Calculated properties

bare amorphous Al2O3, reaction Hf(NEtMe)4 → Hf(NEtMe)3* + NEtMe* (Hf(NEtMe)4 = tetrakis(ethylmethylamido)hafnium), 1.11 nm² cell by rev-vdW-DF2//r2SCAN+rVV10 (remark: r2SCAN+rVV10 missed its lab check on barriers; an unconfirmed saddle; crowded by its periodic images; includes a rearrangement of the surface; one patch of a glass that a learned potential made) -> transition-state energy relative to the adsorbed state 1.11 eV
pristine am-InGaZnO4 surface, N atom (bonded to H and 2 C, and to Zn of the surface; donating an H bond to O) of intact adsorbed HNMe2, coverage = 0.86/nm2 by r2SCAN ΔSCF on r2SCAN+rVV10 geometries (remark: its lab check passed, but had no case like this; one small patch, and a learned potential made the glass) -> N 1s core-electron binding energy (CEBE) from the adsorbate-free substrate's vacuum level on a scale anchored to one measured line 406.11 eV
solid Zn(C13H30N3S)2 (C13H30N3S has SMILES CC(C)(C)N=S(C)(=NC(C)(C)C)[N-]C(C)(C)C), molecular crystal, sp. gr. C2/c, Z_prim = 2, one ordered configuration of the disordered crystal by PBE0-D4//rev-vdW-DF2 (remark: the same calculation in rev-vdW-DF2 missed its lab check on differences between like compounds) -> electronic sublimation energy (no vibrational corrections) 126.9 kJ/mol, enthalpy of sublimation at 298 K, estimated as the static sublimation energy minus 2RT 122.0 kJ/mol, dispersion component (D4) of the static energy of sublimation 156.6 kJ/mol
gaseous BF2(NH2), name: aminodifluoroborane by PBE0-D3(BJ)//ωB97X-D3(BJ) -> vertical ionization energy 11.40 eV
Au (Fm-3m, cubic), Ta on Au's site at the intrinsic stacking fault on (111) by r2SCAN (remark: this method missed its lab check) -> Δγ per 1% of sites (dilute random solution estimate) 5.4 mJ/m²
diamond cubic Si, Au at a substitutional site next to B at a substitutional site, Q = 0, S = 1, ~C1 by HSE06 (remark: the ground state is unsure) -> net spin magnetization summed over all Au sites 0.31 electrons, net spin magnetization summed over all B sites 0.34 electrons, net spin magnetization summed over all Si sites 1.35 electrons
the aqueous oxidation of the Si-H bond of SiH3-H by HO2⁻, 3 further explicit waters, etchant at 1 mol/L, multistep oxidation by ωB97M-V/C-PCM//B3LYP-D4 (remark: this method missed its lab check; the change with temperature is unreliable) -> log10 of the pseudo-first-order Eyring rate constant per bond in s⁻¹ at 80 °C and 1 mol/L etchant 0.6
free-standing (100) slab of monoclinic (P21/c) Hf0.5Zr0.5O2 with 6 cation layers, alternating planes of hafnium and zirconium, 2 by 1 cell, pristine surfaces by r2SCAN on r2SCAN+rVV10 geometries (remark: not checked against measurements) -> surface energy (mean of both faces) 1.84 J m⁻², ΔE vs. bulk monoclinic (P21/c) 524.0 meV per cation, absolute difference in E_vac between the top and bottom surfaces 0.00 eV